crystal; space group; system; method; calculated band gap [eV]; expt.
ordered Mg0.8Zn0.2O; R-3m; at 12 GPa; TASK; 5.80; -
ZnAl2SnAs4; I-42m; -; SCAN; 1.11; -
Rb2NiF6; Fm-3m; -; HSE; 4.44; -
Pb3CdSSe3; R3m; -; r²SCAN+SOC; 0.45; -
TaRh; Pnma; -; HSE12s+SOC; 0.00; TaRh (phase not stated): band gap = 0 eV (a metal, no gap)
CaZnSbH; P3m1; -; HSE; 1.56; -
ordered Hg0.2Zn0.8S0.2Te0.8; R3m; -0.5% uniaxial strain along [1-100]; r²SCAN50+SOC; 2.66; -
MgAuGa; F-43m; -; GGA-PBEsol; 0.00; -
ordered PbGe0.25Sn0.75; P-43m; -; TM; 0.00; -
ordered Mg0.4Zn0.6S0.2Se0.8; R3m; -1.6% biaxial strain in the (10-10) plane; r²SCAN+D3(BJ); 2.22; -
Ti2MoC2Si; P63mc; -; HSE; 0.00; -
Pd5SiAs; P4/mmm; -; HSE; 0.00; -
Sn3TeSe5; R3; -1.5% biaxial strain in the (0001) plane; HSE; 0.89; -
Pt5Cd; P4/mmm; -; vdW-DF-C09; 0.00; -
IrCo2Al2Ga; I4/mmm; -; PBEsol+DMFT; 0.00; -
Sn3S2Se; P4/mmm; -; r²SCAN; 0.00; -